Compound & Space group & System & Theory & Remark & Ballistic conductance per width G/W at -0.2 eV relative to the Fermi level [G₀/nm] & Ballistic conductance per width G/W at -0.1 eV relative to the Fermi level [G₀/nm] & Ballistic conductance per width G/W at +0.1 eV relative to the Fermi level [G₀/nm] & Ballistic conductance per width G/W at +0.2 eV relative to the Fermi level [G₀/nm] \\
\hline
tetragonal NbAs & I4$_{1}$md & freestanding 0.69-nm-thick (100)-oriented thin film, 4 atomic layers, with 2.4 O atoms/nm² adsorbed in an ordered layer on the top face, 300 K, current along [010] & PBEsol on rescaled r²SCAN geometries & not checked against measurements; a slightly lower magnetic state may exist & 3.67 & 3.27 & 1.92 & 2.71 \\